Li₂AgVF₆ (space group P2₁/c) by r²SCAN → largest spin moment on one atom 1.860 μB